Calculated properties

With DFT-r2SCAN, we obtain for HoNi4Au (F-43m) a N_5d(E_F) of Ho in states/(eV·Ho atom) of 0.45, a N_3d(E_F) of Ni in states/(eV·Ni atom) of 0.98 and a N_5d(E_F) of Au in states/(eV·Au atom) of 0.086.